Q: What does VASP (RPBE) give for Pt3Sn on Re(0001) at 250 °C and −1.5% strain?
A: The lowest exchange energy with the second layer is 1.06 eV, the CO adsorption energy is -0.471 eV, the M-CO stretch of atop CO is 424 cm⁻¹ and the C-O stretch of atop CO is 2060 cm⁻¹.

Task: estimate the DFT (r2SCAN) result for ScOsSi (scandium osmium silicide) in P-62m.
Answer: density 9.53 g/cm³, energy above competing phases -101 meV/atom, cohesive energy 6.46 eV/atom and states at Fermi level 0.21 per eV per atom

Q: What does DFT (r2SCAN) give for O in an interstitial position in ZrPtGe (zirconium platinum germanide) in Pnma?
A: The binding energy of one added O atom is 2.19 eV, the volume that one added O atom takes up is 8.6 Å³ and the change of the cell's net moment with one O atom added is 0.00 μB.

Task: estimate the DFT (r2SCAN) result for GaAlO3 in Pna21.
Answer: electronic permittivity 3.43, lowest optical vibration at Γ 89 cm⁻¹ and highest vibration at Γ, with the longitudinal shift 855 cm⁻¹